Simulation summary

DFT (PBEsol) predicts that rhombohedral PtAg [R3̄m] (external pressure of 5 GPa) has a calculated energy gap of 0.00 eV.
HSE06 hybrid DFT gives beta-Ge₃N₄ [P6₃/m] ((112̄0)-plane biaxial strain: +3%) a calculated energy gap of 3.32 eV.
HSE06+D3(BJ) gives C8H8As2Se2 [C2/c] (at 3 GPa) a calculated energy gap of 0.43 eV.
HSE06 hybrid DFT predicts that tetragonal Sc₄IrCu₃ [P4/mmm] has a calculated energy gap of 0.00 eV.
HSE06 hybrid DFT predicts that pyrite-type PtN₂ (+1.5% [001] uniaxial strain) has a calculated energy gap of 2.51 eV.
r2SCAN+rVV10 predicts that monoclinic Sc₆SnGeS₄ [C2/m] has a calculated energy gap of 0.00 eV.
revM06 predicts that cubic SiBr₄ [I4̄3m] (external pressure of 0.5 GPa) has a calculated energy gap of 7.20 eV.
DD-PBE0 predicts that triclinic C₂₆H₁₈Se₂ [P1̄] (external pressure of 2 GPa) has a calculated energy gap of 3.32 eV.
CAM-B3LYP gives monoclinic Ba₆SSe₃Te₂ [C2/m] ((100)-plane biaxial strain: -2.4%) a calculated energy gap of 5.37 eV.
HSE06 hybrid DFT gives orthorhombic MgNiZn₁₀ [Imm2] a calculated energy gap of 0.00 eV.
PBEsol+DMFT gives Cr2Ir [Cmcm] a calculated energy gap of 0.00 eV.
PBEsol+D3(BJ) predicts that Al4GaNP4 [Imm2] (-2% uniaxial strain along [001]) has a calculated energy gap of 0.55 eV.
HISS gives rhombohedral BaOsF₆ [R3̄] a calculated energy gap of 3.35 eV.
HSE06 hybrid DFT gives CoNi2Al8 [P-1] a calculated energy gap of 0.00 eV.
HSE06 hybrid DFT gives TiAl7 [Fm-3m] (+1% biaxial strain in the (001) plane) a calculated energy gap of 0.00 eV.
HSE12s gives 3R-TaS₂ [R3m] a calculated energy gap of 0.00 eV.